a La2PtSi2(010) slab in C2/m, no. 12 (d_slab = 4.3 Å) was studied in PBEsol, where its surface formation energy equals 1.30 J m⁻².
Within r2SCAN+SOC, the (10-10) surface of La4AgZn2Al in R-3m (7.6 Å film) (remark: doubtful: it includes the strain energy of another functional's geometry) is found to have a surface formation energy of 0.97 J m⁻².
Within vdW-DF-cx, a BaZn(110) slab in Pm-3m, no. 221 (d_slab = 16.9 Å) (remark: doubtful: it includes the strain energy of another functional's geometry) is found to have a surface formation energy of 0.84 J m⁻².
Within LDA, the (110) surface of RuIrO4 in I41md (4.5 Å film) (remark: doubtful: it includes the strain energy of another functional's geometry) is found to have a surface formation energy of 2.46 J m⁻².
a Be6NiZn(11-20) slab in R-3m, no. 166 (d_slab = 5.5 Å) was studied in HSE06 (remark: doubtful: it includes the strain energy of another functional's geometry), where its surface formation energy equals 1.79 J m⁻².
a HfTi2SiO8(100) slab in Cmm2, no. 35 (d_slab = 9.6 Å) was studied in r²SCAN, where its surface formation energy equals 1.01 J m⁻².
a FeAlGe(001) slab in P4/nmm, no. 129 (d_slab = 16.4 Å) was studied in r²SCAN, where its surface formation energy equals 1.49 J m⁻².
Within r²SCAN, the (11-20) surface of Be2Hf in P6/mmm (3.8 Å film) is found to have a surface formation energy of 2.56 J m⁻².
a Nb2PdSi2(100) slab in P4/mbm, no. 127 (d_slab = 15.9 Å) was studied in r²SCAN, where its surface formation energy equals 2.47 J m⁻².
Within PET-OMat-S (machine-learned potential), a WSiC2(11-20) slab in R3m, no. 160 (d_slab = 9.3 Å) is found to have a surface formation energy of 1.91 J m⁻².
a Cs2KRhF6(110) slab in Fm-3m, no. 225 (d_slab = 9.6 Å) was studied in SevenNet-l3i5 (machine-learned potential), where its surface formation energy equals 0.30 J m⁻².
a Hf2TiN(010) slab in Immm, no. 71 (d_slab = 8.1 Å) was studied in PET-MAD-S 1.6 (machine-learned potential), where its surface formation energy equals 2.08 J m⁻².
Within HSE06, a Mg3Y3PtPd2(10-10) slab in P-62m, no. 189 (d_slab = 12.6 Å) (remark: doubtful: it includes the strain energy of another functional's geometry) is found to have a surface formation energy of 1.17 J m⁻².
Within PBEsol, the (0001) surface of MgCoO3 in R-3 (4.5 Å film) is found to have a surface formation energy of 1.12 J m⁻².
a LuTlPo2(11-20) slab in R-3m, no. 166 (d_slab = 6.6 Å) was studied in WC (remark: doubtful: it includes the strain energy of another functional's geometry), where its surface formation energy equals 0.60 J m⁻².
a Cu2CdGeS3Te(010) slab in Cm, no. 8 (d_slab = 15.8 Å) was studied in r2SCAN-L (remark: doubtful: it includes the strain energy of another functional's geometry), where its surface formation energy equals 0.43 J m⁻².
Within r²SCAN, the (101) surface of Hf2Cu2Ga in P4/mbm (13.2 Å film) is found to have a surface formation energy of 2.14 J m⁻².
Within BEEF-vdW, a ScHfIr2(100) slab in I4/mmm, no. 139 (d_slab = 8.8 Å) (remark: doubtful: it includes the strain energy of another functional's geometry) is found to have a surface formation energy of 1.81 J m⁻².
Within HSE06, a Ba5P4(001) slab in Cmce, no. 64 (d_slab = 8.3 Å) is found to have a surface formation energy of 0.39 J m⁻².
The (110) surface of PbSe2 in Pa-3 (7.6 Å film) was studied in HSE06 (remark: doubtful: it includes the strain energy of another functional's geometry), where its surface formation energy equals 0.33 J m⁻².
Within PBEsol, a Ti3Pt2PdZn2Al(010) slab in Amm2, no. 38 (d_slab = 12.8 Å) is found to have a surface formation energy of 2.35 J m⁻².
The (110) surface of Hf2Nb2Zn in I4/mmm (7.0 Å film) was studied in PET-OMAD-S (machine-learned potential), where its surface formation energy equals 1.83 J m⁻².
Within r²SCAN, a FeRhPd(100) slab in P4/nmm, no. 129 (d_slab = 5.4 Å) (remark: doubtful: it includes the strain energy of another functional's geometry) is found to have a surface formation energy of 1.95 J m⁻².
Within HSE06, a Zr2CrN3(010) slab in Immm, no. 71 (d_slab = 9.0 Å) (remark: doubtful: it includes the strain energy of another functional's geometry) is found to have a surface formation energy of 1.15 J m⁻².
a Rh5Cu(101) slab in P4/mmm, no. 123 (d_slab = 5.2 Å) was studied in PET-OMAD-S (machine-learned potential), where its surface formation energy equals 2.46 J m⁻².
Within HSE12, the (100) surface of CaAu4Cd2 in I4/mmm (3.5 Å film) (remark: doubtful: it includes the strain energy of another functional's geometry) is found to have a surface formation energy of 0.99 J m⁻².
a Ni3Sn2Sb(100) slab in Cmcm, no. 63 (d_slab = 17.7 Å) was studied in HSE06 (remark: doubtful: it includes the strain energy of another functional's geometry), where its surface formation energy equals 1.36 J m⁻².
Within EAM (force field), a Ni2Cu7(10-10) slab in P-31m, no. 162 (d_slab = 3.7 Å) is found to have a surface formation energy of 2.51 J m⁻².
Within HSE06, an ordered Cd0.8Hg0.2S0.2Te0.8(11-20) slab in R3m, no. 160 (d_slab = 6.8 Å) is found to have a surface formation energy of 0.22 J m⁻².
The (100) surface of Mg3SSe2 in Immm (7.6 Å film) was studied in PET-OMat-S (machine-learned potential), where its surface formation energy equals 0.67 J m⁻².
Within PBEsol, a CePt(110) slab in Cmcm, no. 63 (d_slab = 7.2 Å) is found to have a surface formation energy of 1.43 J m⁻².
an Y2SSeH2(11-20) slab in P-3m1, no. 164 (d_slab = 7.5 Å) was studied in PBEsol, where its surface formation energy equals 1.14 J m⁻².